PBEsol ΔSCF on r²SCAN+rVV10 geometries gives an N atom (bonded to 2 H and C, and to Si of the surface; donating an H bond to Cl) of intact adsorbed BuNH2 on Si(100)-(2×1), with one Cl on each dimer atom (coverage 0.85 per nm²) (remark: not checked against measurements) a core-level N 1s binding-energy shift (relative to N bonded to 2 H and C in gaseous BuNH2) of 1.31 eV.

r²SCAN+rVV10 gives CO adsorbed on single-layer MoS2 without a substrate (molecular adsorbate, areal density 0.72 nm⁻²) a min. nonbonded d(C···S), C in adsorbate, S in surface of 3.52 Å and a largest C-O bond length change upon adsorption of 0.000 Å.